First-principles data

Q: What does r²SCAN give for Al16 O32 Pb1 Zn7 (space group P-43m, cubic)?
A: The formation energy is -2.83 eV/atom.

Task: estimate the r²SCAN result for Mg3Pt5Ge (space group P4/nmm).
Answer: density ρ 13.07 g/cm³, cohesive energy per atom 4.89 eV/atom and DOS at the Fermi level 0.227 per eV per atom